Computed values

lanthanum copper oxysulfide (P4/nmm), -3% [110] uniaxial strain by PBEsol → total (electronic + ionic) dielectric constant 19.9